mBEEF gives TiCoAl2 in No. 123 a density of states within about 0.2 eV of the Fermi energy of 0.630 states/eV per atom and an average electron speed at the Fermi level of 3.695 10⁵ m/s. v2-sregTM predicts that TiW2MoCo8 in P3m1 has a density of states within about 0.4 eV of the Fermi energy of 1.396 states/eV per atom, a spin polarisation of the electronic states near the Fermi level of -18.13 % and a highest spin moment of any atom of 1.466 μB. DFT-LDA predicts that CoPt2Cu2Al in Fmm2 has a calculated E_g of 0.0 eV. MACE-MPA-0 (machine-learned potential) predicts that Co3Ni2Si5 in No. 12 (remark: without LO-TO splitting) has a top zone-centre optical mode of 348 cm-1.